First-principles data

compound; space group; theory; result
C13H15O4P; No. 4; r²SCAN+rVV10; "elastic tensor component C11 16.6 GPa; elastic tensor component C12 11.7 GPa; elastic tensor component C13 14.8 GPa; elastic tensor component C22 18.1 GPa; elastic tensor component C23 11.3 GPa; elastic tensor component C33 35.3 GPa"
Ti6RhPt5; No. 12; DFT (r2SCAN); "elastic tensor component C44 85.7 GPa; elastic tensor component C55 108 GPa; elastic tensor component C66 64.7 GPa; elastic tensor component C15 -9.7 GPa; elastic tensor component C25 36.7 GPa; elastic tensor component C35 -7.4 GPa"
PtGe2; Pnnm; DFT (r2SCAN); "elastic tensor component C44 36.7 GPa; elastic tensor component C55 92.6 GPa; elastic tensor component C66 91.2 GPa"
ZrNbSi; No. 62; DFT (r2SCAN); "elastic tensor component C44 111 GPa; elastic tensor component C55 77.5 GPa; elastic tensor component C66 117 GPa"